Calculated properties

## tetragonal Al16 Hf3 Ir2 Ti1 (I4mm)
DFT-PBEsol results
DOS near E<sub>F</sub> (about ±0.4 eV): 0.400 states/eV per atom
mixing energy relative to Hf<sub>2</sub>IrAl<sub>8</sub> and Ti<sub>2</sub>IrAl<sub>8</sub> in the P4/mmm structure: 1.980 meV per atom

## tetragonal Au2 Ca1 Ge2 (I4/mmm), neutral H interstitial, 25-atom cell
DFT-r2SCAN results
DOS near E<sub>F</sub> (about ±0.4 eV): 0.295 states/eV per atom